{"compound": "LaSc2Ga4", "space_group": "Immm", "system": "(100) surface, 10.2 Å thick layer", "method": "WC", "work function [eV]": 3.42}
{"compound": "Sc4PtCu2Ga", "space_group": "R-3m", "system": "(10-10) surface, 4.0 Å thick layer", "method": "DFT-PBEsol", "surface energy γ [J/m²]": 1.60}